DFT results

| compound | space group | method | energy of mixing from HfZrSi2O8 and HfZrGe2O8 in the I-4m2 structure [meV/atom] |
|---|---|---|---|
| HfZrSiGeO8 | I-4m2 | GGA-PBEsol | 5.996 |